Formula & Symmetry & System & Method & Remark & Result \\
\hline
(001) orthorhombic Cs$_{3}$FH$_{2}$ surface & Immm & thickness t = 13.0 Å & SCAN+rVV10 & doubtful: it includes the strain energy of another functional's geometry & surface energy γ 0.3 J m⁻² \\
monoclinic Pt$_{5}$Te & C2/m & - & vdW-DF3-opt2 & - & V/N 17 Å³/atom \\